Computed values

## Ni2CuSn in P3m1, -3% biaxial strain in the (0001) plane
DFT-PBE results
out-of-plane strain ε⊥ for the (0001) orientation: 2.607 %

## rhombohedral Ga2S3 in #167, +1.2% biaxial strain in the (0001) plane
DFT-PBE results
out-of-plane strain ε⊥ for the (0001) orientation: -0.757 %